Simulation summary

Calculations on the YB4(100) (P4/mbm)/BiCuS2(100) (Pnma) interface with r2SCAN+rVV10 with HSE06 band edges (remark: this method failed a lab check: a barrier's change between two metals on one substrate) yield an electron barrier of -0.05 eV.

With HSE06 + SOC, we obtain for hole carriers in rhombohedral Tl6TeO12 (space group R-3, No. 148) (remark: The holes are so heavy that they may hop rather than move in bands, which the calculation assumes) a highest power factor over relaxation time (300 K) of 9.2 ×10¹⁰ W/(m K² s), a highest power factor over relaxation time (600 K) of 11 ×10¹⁰ W/(m K² s) and a highest power factor over relaxation time (900 K) of 11 ×10¹⁰ W/(m K² s).

Calculations on Al replacing Ti (Al_Ti) in ilmenite-type zinc metatitanate (space group R-3, No. 148) with r2SCAN with HSE06 band edges (remark: further charges may be stable) yield a transition level above valence band (+1/-1) of 0.84 eV and a transition level below conduction band (+1/-1) of 3.93 eV.

With r2SCAN, we obtain for GaCrS3 (space group Pnma) a Neel temperature of 99 K and a fastest magnon speed of 4.3 km/s.

With HSE06 + SOC, we obtain for the Hg0.5Mg0.5S/GaP0.625Sb0.375 heterojunction, strained to GaAs (110) (remark: this method failed a lab check: barrier for electrons) an electron barrier from the first layer into the second of 0.936 eV.

Calculations on monoclinic VMnTlCl6 (space group C2, No. 5) with r2SCAN + SOC yield an orbital moments (spins along b, Mn) of 0.004 μB, an orbital moments (spins along [−0.16 0 1], Mn) of 0.005 μB and an orbital moments (spins along [−0.16 0 1], V) of -0.036 μB.

Calculations on monoclinic RhSbP (space group P2_1/c, No. 14) with GW (G0W0@r2SCAN) yield a calculated band gap of 0.7 eV.

Calculations on trigonal GaAu6Ca2 (space group P-3m1, No. 164) with r2SCAN yield a field gradient Vzz (Au) of -11.4 ×10²¹ V/m² and a field gradient's asymmetry (Au) of 0.44.